Simulation summary

According to r2SCAN+rVV10, 3-layer WS2 with AbA BcB AbA stacking (site order: bottom to top, uppercase = anion) (remark: not checked against measurements) has a valence band maximum relative to the vacuum above (at Γ) of -5.365 eV, a share of the valence band maximum on layer 1 from the bottom of 20 %, a share of the valence band maximum on layer 2 from the bottom of 60 %, a share of the valence band maximum on layer 3 from the bottom of 20 %, a conduction band minimum relative to the vacuum above (at K) of -3.988 eV and a share of the conduction band minimum on layer 1 from the bottom of 50 %. At the rev-vdW-DF2 with spin-orbit coupling level, a 5-layer stack of MoS2 in AbA BcB CaC BcB AbA stacking (site order: bottom to top, uppercase = anion) (remark: not checked against measurements) shows a valence band maximum relative to the vacuum above (at Γ) of -5.435 eV, a share of the valence band maximum on layer 1 from the bottom of 4 %, a share of the valence band maximum on layer 2 from the bottom of 24 %, a share of the valence band maximum on layer 3 from the bottom of 45 %, a share of the valence band maximum on layer 4 from the bottom of 24 % and a share of the valence band maximum on layer 5 from the bottom of 4 %.